Simulation summary

- triclinic Sb1 Se4 Te1 (P-1): r2SCAN+rVV10 formation enthalpy -0.04 eV per atom
- copper: r²SCAN ρ 9.23 g/cm^3, cohesive energy (E_coh) 3.89 eV per atom, N(E_F) 0.285 per eV per atom; vs measured: density 8.96 g/cm³ (fc cubic, 293 K), cohesive energy 336 kJ/mol (0 K)
- Ba15CaCu16O24 (Cm): r²SCAN total magnetic moment per atom 0.00 μ_B/atom
- CaRh2B2 (Fddd): r²SCAN total magnetic moment per atom 0.00 μ_B/atom
- orthorhombic In1 S3 Y1 (P212121): HSE theoretical E_g (direct) 2.68 eV, theoretical E_gap with SO coupling 2.66 eV
- monoclinic Ge2 In1 Li1 O6 (C2/c): HSE theoretical E_g (direct) 4.64 eV, theoretical E_gap with SO coupling 4.43 eV
- Mg2Cd3TeS4 (I-4m2), N on S's site: the study of a defect (r2SCAN+rVV10, against HSE06's band edges, with one trapped carrier's self-interaction removed) formation energy of the defect with the Fermi level at mid-gap, under growth conditions that favour it 2.10 eV, defect formation energy at mid-gap on the lowest-energy site under the most favorable growth conditions 2.10 eV
- monoclinic Bi2 Cs2 Pb1 (C2/m): r2SCAN+rVV10 ρ 6.77 g/cm^3, energy above the convex hull of competing phases 32 meV per atom, cohesive energy (E_coh) 2.38 eV per atom
- inverse Heusler Mn2CoSi: r²SCAN surface energy of the most stable facet and termination 1.90 J/m2, work function of the most stable termination of the lowest-energy surface 4.57 eV
- orthorhombic Fe1 P1 Zr1 (Pnma): r²SCAN site magnetic moment (max.) 2.31 μB, saturation magnetisation μ_0M_s 0.00 T, modulus of the electron spin polarization P(E_F) 0.00 %, E(lowest non-FM order) − E(FM) -73 meV per magnetic atom
- ZrAl3-type MgPd3(112): r²SCAN vacuum work function 4.45 eV
- Rb2MgZnF6 (P4/mmm): r²SCAN ρ 4.57 g/cm^3, energy above the convex hull of competing phases 1 meV per atom, cohesive energy (E_coh) 4.17 eV per atom